First-principles data

Ca2Hf7O16 (R-3); derived from the RPA on formation and cohesion (on r2SCAN's orbitals); formation energy per O atom by the RPA: -5.82 eV
Sr2LaTaO6 (Pc); derived from the RPA on formation and cohesion (on r2SCAN's orbitals); formation energy per O atom by the RPA: -5.58 eV